Computed values

Formula & Space group & Case & expt. & Method & Remark & Result \\
\hline
intermetallic NbWCo₁₀ & #149 & at 1.5 GPa & - & optPBE-vdW & - & DOS within ~0.4 eV of EF 1.358 states/eV per atom; spin polarisation in the vicinity of the Fermi level -33.05 %; highest spin moment of any atom 1.102 Bohr magnetons \\
intermetallic Cu₁₀AlPt & #189 & - & - & SCAN+rVV10 & - & DOS within ~0.4 eV of EF 0.344 states/eV per atom \\
intermetallic Ti₂TaNbCo₁₂ & #123 & - & - & WC & - & DOS within ~0.4 eV of EF 1.257 states/eV per atom \\
Ba2Ir3O8 & C2/m & +1.2% biaxial strain in the (001) plane & - & EV93 & doubtful: the average over energy may be far from the value at the Fermi level itself, and can even change the other way & DOS within ~0.4 eV of EF 0.471 states/eV per atom \\
Rh₄V₄As₃P & #6 & in the Nb₄Rh₄As₃P lattice & - & HISS & - & DOS within ~0.4 eV of EF 0.288 states/eV per atom; spin polarisation in the vicinity of the Fermi level -21.61 %; highest spin moment of any atom 2.501 Bohr magnetons \\
V₄ZrS₁₀ (vanadium zirconium sulfide) & #164 & biaxially strained by -1% in the (0001) plane & - & LDA & - & DOS within ~0.4 eV of EF 0.658 states/eV per atom; spin polarisation in the vicinity of the Fermi level 11.70 %; highest spin moment of any atom 0.488 Bohr magnetons \\
Ag₂Zn₂F₇ (silver zinc fluoride) & #12 & - & - & LDA & doubtful: the average over energy may be far from the value at the Fermi level itself, and can even change the other way & DOS within ~0.4 eV of EF 0.400 states/eV per atom \\
SrCaMgAl7 & P-4m2 & at 6 GPa & - & r²SCAN & - & DOS within ~0.4 eV of EF 0.220 states/eV per atom \\
CuNiO2 & Pmmm & -0.5% uniaxial strain along [010] & - & r²SCAN & - & DOS within ~0.4 eV of EF 0.496 states/eV per atom; E_strain 0.177 meV/atom; σ_uniaxial (tensile > 0) -1.016 GPa \\
intermetallic Ti₈Fe₆IrPt & #139 & - & - & HSE06 & - & DOS within ~0.4 eV of EF 0.382 states/eV per atom \\
intermetallic Ru₂CuAl₆ & #12 & C2/m-type ordering & - & optB88-vdW & - & DOS within ~0.4 eV of EF 0.463 states/eV per atom \\
ScAu4As2 & P42/mnm & - & - & LAK & - & DOS within ~0.4 eV of EF 0.337 states/eV per atom \\
intermetallic Ti₅Co₂ & #15 & - & - & PBEsol & doubtful: the average over energy may be far from the value at the Fermi level itself, and can even change the other way & DOS within ~0.4 eV of EF 1.101 states/eV per atom \\
SnZn₅Se₄Te₂ & #25 & - & - & r²SCAN & - & DOS within ~0.4 eV of EF 0.258 states/eV per atom \\
niobium disulfide (NbS₂) & #194 & uniaxially strained by -1% along [11-20] & - & rVV10 & - & DOS within ~0.4 eV of EF 0.608 states/eV per atom; E_strain 0.830 meV/atom; σ_uniaxial (tensile > 0) -1.501 GPa \\
CuGeSiP3 & Cm & -0.75% biaxial strain in the (100) plane & - & HSE06 & - & DOS within ~0.4 eV of EF 0.069 states/eV per atom \\
NpNi₂Si₂ (neptunium nickel silicide) & #139 & - & - & PBEsol+SOC & - & DOS within ~0.4 eV of EF 1.501 states/eV per atom; highest spin moment of any atom 2.976 Bohr magnetons; maximum on-site orbital magnetic moment (absolute value) 3.143 Bohr magnetons \\
intermetallic MnRh₅Ga₆ & #71 & - & - & HSE06 & - & DOS within ~0.4 eV of EF 0.191 states/eV per atom \\
ZrTi2Si3 & I4/mmm & - & - & r²SCAN & - & DOS within ~0.4 eV of EF 0.628 states/eV per atom \\
Al2TaC2 & C2/m & Immm order & - & HSE06 & - & DOS within ~0.4 eV of EF 0.300 states/eV per atom \\
AgRhP₂O₈ & #12 & - & - & r²SCAN & doubtful & DOS within ~0.4 eV of EF 0.427 states/eV per atom \\
SbTeSe₄ & #10 & - & - & r²SCAN+D3(BJ) & - & DOS within ~0.4 eV of EF 0.344 states/eV per atom \\
Ca8InN4 & R-3m & - & - & r²SCAN & doubtful: the average over energy may be far from the value at the Fermi level itself, and can even change the other way & DOS within ~0.4 eV of EF 0.374 states/eV per atom \\
Cu2ZnGeS4 & Ama2 & - & - & PBEsol & - & DOS within ~0.4 eV of EF 0.309 states/eV per atom \\
PdAgCuS4 & Imma & at 6 GPa & - & MS-B86bl & doubtful: the average over energy may be far from the value at the Fermi level itself, and can even change the other way & DOS within ~0.4 eV of EF 0.400 states/eV per atom \\
intermetallic Mn₃Pt & #115 & +4.5% equibiaxial strain in (100), other strain components zero & unstrained Mn3Pt (Cu3Au type, Pm-3m): ordered moment 3 μB (for Mn, 77 K, atomically ordered) & MS-B86bl & - & DOS within ~0.4 eV of EF 0.624 states/eV per atom; highest spin moment of any atom 3.606 Bohr magnetons \\
intermetallic Pd₅PtSn₈ & #10 & sheared by +1.2% between the [001] and [010] axes & - & optB88-vdW & - & DOS within ~0.4 eV of EF 0.368 states/eV per atom \\
TiFeCoSi (titanium iron cobalt silicide) & #93 & - & - & OFR2 & - & DOS within ~0.4 eV of EF 0.484 states/eV per atom; spin polarisation in the vicinity of the Fermi level 62.67 %; highest spin moment of any atom 0.661 Bohr magnetons \\
CuIn₆Sb₂ (copper indium antimonide) & #190 & - & - & r²SCAN & - & DOS within ~0.4 eV of EF 0.455 states/eV per atom; E_rel (reference: P-62m ordering, 50% unlike pairs) 40.46 meV/atom \\
Nb₂WVS₈ (niobium tungsten vanadium sulfide) & #65 & - & - & r²SCAN+rVV10 & - & DOS within ~0.4 eV of EF 0.549 states/eV per atom; spin polarisation in the vicinity of the Fermi level 6.37 %; highest spin moment of any atom 1.679 Bohr magnetons \\
GaIr₂Mn₂Ti₂Si & #21 & ↑↑↓ & - & SOGGA11 & - & DOS within ~0.4 eV of EF 0.839 states/eV per atom; spin polarisation in the vicinity of the Fermi level -33.77 %; highest spin moment of any atom 0.407 Bohr magnetons; E − E(FM start) -0.002 meV per Mn atom \\
intermetallic Sc₅Ir₆Al & #71 & - & - & PBEsol & - & DOS within ~0.4 eV of EF 0.259 states/eV per atom; isotropic shear modulus μ (Hill approximation) 87.72 GPa; Hill Young's modulus EH 228.5 GPa; VRH Poisson's ratio 0.302; longitudinal acoustic velocity (polycrystalline average) 5.002 km/s; polycrystalline transverse sound velocity 2.662 km/s \\